r2SCAN meta-GGA gives the Zr<sub>2</sub>TiN<sub>2</sub> (010) surface (C2/m) a work function of 3.4 eV. r2SCAN meta-GGA gives the ordered Na<sub>0.5</sub>Li<sub>1.5</sub>HgO<sub>2</sub> (010) surface (Pm) a surface energy of 0.5 J/m2.